Simulation summary

Crystal & Functional & Remark & Formation energy w.r.t. CH4(g) + H2(g) [eV] \\
\hline
CH3CHC adsorbed on Si-terminated Mo5Si3(110) & RPBE//rev-vdW-DF2 & the same calculation in rev-vdW-DF2 missed its lab check & 3.39 \\